Within DFT-r2SCAN, YScIn4N6 [Cm] is found to have an electron effective mass of 0.34 m_0.

ScIn2YN4 [C2/m, #12] was studied in DFT-r2SCAN, where its electron effective mass equals 0.22 m_0.

Within DFT-r2SCAN, antifluorite lithium telluride (at 0.5 gigapascals) is found to have an electron effective mass of 0.35 m_0.

Zn5S3SeTe [C222_1, #20] was studied in vdW-DF-cx, where its electron effective mass equals 0.13 m_0.

ScGaAl2N4 [P-42m] was studied in rVV10, where its electron effective mass equals 0.30 m_0.

Within LAK, beta-lithium aluminum hydride (under uniaxial strain of +2% in the [001] direction) (remark: doubtful) is found to have an electron effective mass of 0.58 m_0.

Within PBE+D3(BJ), Ga4TeSe2S [P3m1, #156] is found to have an electron effective mass of 0.11 m_0.

orthorhombic germanium selenide was studied in rSCAN, where its electron effective mass equals 0.23 m_0.

Sn3N4 [P31c] was studied in DFT-PBEsol, where its electron effective mass equals 0.10 m_0.

Zn7S6Se [Imm2, #44] (-1.5% biaxial strain parallel to (001)) was studied in DFT (LDA), where its electron effective mass equals 0.16 m_0.

RbKH4N2 [Pm, #6] (under uniaxial strain of +1.5% in the [100] direction) was studied in DFT-PBEsol, where its electron effective mass equals 0.40 m_0.

Within DFT-PBE, LuGaAl2O6 [R3, #146] is found to have an electron effective mass of 0.35 m_0.